At the ωB97M-V//r2SCAN+rVV10 level, the reaction O-H* + Hf(NMe2)4 → O-Hf(NMe2)3* + HNMe2 (Hf(NMe2)4 = tetrakis(dimethylamido)hafnium) at a full inhibitor layer of (3-aminopropyl)triethoxysilane (bound by APTES + H* → SiC7H18NO2* + C2H6O; 1.4 per nm²) on amorphous SiO2 surface with an OH density of 4.1 nm⁻² (1.45 nm² supercell) (remark: not checked against measurements; from a constrained structure, not a true saddle; one patch of a glass that a learned potential made; the slab has a lower form) shows a transition-state energy (relative to the separated reactants) of -0.73 eV and an activation barrier (from the adsorbed state) of 0.14 eV.
At the rev-vdW-DF2//r2SCAN+rVV10 level, the reaction [C11H19O2]* + HfCp(NMe2)3 → NMe2* + [C11H19O2]Hf(C5H5)(NMe2)2* (HfCp(NMe2)3 = (cyclopentadienyl)tris(dimethylamido)hafnium) at a full inhibitor layer of 2,2,6,6-tetramethyl-3,5-heptanedione (enol) (bound by Hthd → C11H19O2* + ½ H2; 1.9 per nm²) on clean ruthenium (0001) surface (1.57 nm² supercell) (remark: not checked against measurements; from a constrained structure, not a true saddle) shows a transition-state energy (relative to the separated reactants) of 2.65 eV and an activation barrier (from the adsorbed state) of 3.25 eV.
At the rev-vdW-DF2//r2SCAN+rVV10 level, the reaction Mo(NMe2)4 → Mo(NMe2)3* + NMe2* (Mo(NMe2)4 = tetrakis(dimethylamido)molybdenum) at a full inhibitor layer of butanethiol (bound by BuSH → C4H9* + S* + ½ H2; 2.7 per nm²), less one molecule per cell, on bare W(110) (1.48 nm² cell) (remark: not checked against measurements; the inhibitors move aside, over an unknown barrier; the top may be a constrained point on the way into the layer) shows a transition-state energy (relative to the separated reactants) of 0.32 eV and a shift of the transition-state energy by the inhibitor (inhibited less uninhibited surface, each at its best site) of 4.55 eV.
According to optB88-vdW//r2SCAN+rVV10, the reaction SiMe2(nOct)(NMe2) → SiMe2(nOct)* + NMe2* (SiMe2(nOct)(NMe2) = (dimethylamino)dimethyl(octyl)silane) on amorphous Al2O3 with 7.2 OH per nm² (2.22 nm² cell) (remark: r2SCAN+rVV10 missed its lab check on barriers; a lower path may exist; one patch of a glass that a learned potential made; the slab has a lower form) has a transition-state energy (relative to the separated reactants) of 0.03 eV.
At the r2SCAN+rVV10 level, the reaction [C2H2N3]* + HfCl4 → Cl* + [C2H2N3]HfCl3 at a full inhibitor layer of 1,2,4-triazole (bound by triazole + NH2* → C2H2N3* + NH3; 3.4 per nm²), less one molecule per cell, on non-crystalline Si3N4 with 4.3 surface NH2 and 4.3 surface NH per square nanometer (1.16 nm² supercell) (remark: not checked against measurements; from a constrained structure, not a true saddle; its edge-sharing tetrahedra may be unusually reactive; one patch of a glass that a learned potential made; the slab has a lower form) shows a transition-state energy (relative to the separated reactants) of 0.24 eV and an activation barrier (from the adsorbed state) of 2.31 eV.